DFT results

At the r2SCAN on HSE06 geometries level, a nitrogen–boron defect pair (N_i–B_Ga) in wurtzite gallium nitride (space group P63mc, hexagonal) (charge +1, spin 1, about Cs symmetry, nucleus: N with 4 Ga at 1.89 to 1.94 Å, 2.77 Å from the atom with the most spin) shows a ¹⁴N nuclear quadrupole coupling constant of 0.47 MHz and a net unpaired spin inside the atomic Voronoi polyhedron of 0.047 electrons.
According to r2SCAN on HSE06 geometries, a carbon–carbon defect pair (C_Si–C_Si) in beta-silicon nitride (charge +1, spin 1/2, about Cs symmetry, nucleus: N with 1 C at 1.46 Å and 1 Si at 1.79 Å, with the most spin) has a ¹⁴N nuclear quadrupole coupling constant of -5.36 MHz and a net unpaired spin inside the atomic Voronoi polyhedron of 0.781 electrons.